{"compound": "CuAu-ordered copper aluminum selenide", "method": "N12-SX", "calculated smallest direct gap [eV]": 1.998, "expt.": "CuAlSe2 (chalcopyrite, I-42d): band gap = 2.67 eV"}
{"compound": "InAl3N3P", "space_group": "Pm", "system": "-1.5% biaxial strain in the (001) plane", "method": "HSE06", "calculated smallest direct gap [eV]": 0.672}
{"compound": "HfTi2SiO8", "space_group": "Cmm2, #35", "system": "pressurized to 6 GPa", "method": "r2SCAN+D3(BJ)-ATM", "calculated smallest direct gap [eV]": 2.154}
{"compound": "HgZn3S4", "space_group": "Cm", "method": "PBEsol+D3(BJ)", "calculated smallest direct gap [eV]": 1.215}